DFT results

Formula & Case & Theory & Wiberg bond order from Ni to the ligand's thiol S & Lowest Ni–OH2 Wiberg bond index & Largest Ni–water Wiberg bond order \\
\hline
[Ni(CH$_3$S)(H$_2$O)$_5$]+ in aqueous media & octahedral, triplet, ligand bound by 1 thiol S; ligand, in any protonation state: methanethiolate & ωB97M-V/SMD//B3LYP-D4 with no outer waters & 0.40 & 0.12 & 0.15 \\